Calculated properties

| formula | symmetry | functional | result |
|---|---|---|---|
| Ag3VO4 | Pnma | HSEsol | net magnetic moment μ 0.00 μB/atom |
| Rb2CaSc2Te5 | R3m | DFT (r2SCAN) | formation energy from the elements -1.51 eV/atom |
| Co$_{3}$O$_{2}$F$_{4}$ (110) surface | P4$_{2}$/mnm | DFT (r2SCAN) | work function φ 6.50 eV |
| HfInZnN$_{3}$ | P3m1 | DFT (r2SCAN) | average volume per atom 13.2 Å3/atom |